Computed values

| formula | space group | system | functional | remark | result |
|---|---|---|---|---|---|
| Si2N2O | Cmc21 | C on N's site next to C on N's site, charge +2, atom: Si with 1 O at 1.58 Å, 1 N at 1.65 Å and 2 C at 1.75 to 1.94 Å, 1.8 Å from the defect | HSE06 ΔSCF on r²SCAN geometries | such values missed their lab check; the frozen core may make Si's shifts 10 to 20% too large | core-level Si 2p binding-energy shift (relative to the perfect crystal) 1.18 eV |
| SiO2-covered Si(001) | - | Si atom (bonded to 1 C at 1.86 Å and 3 Si at 2.33 to 2.40 Å; bonded to the added C; 0.7 Å into the Si from the interface) at a Si dangling bond (backed by three Si, a model of the Pb1 centre) with added CH3 (charge 0; 0.5 Å into the amorphous SiO2 from the interface) in a stack | HSE06 ΔSCF | atoms' shifts narrowly missed their lab check; one small model of the interface; the frozen core made Si's shifts 12% too large in test molecules | core-level Si 2p binding-energy shift (relative to the same atom without the defect) -0.15 eV |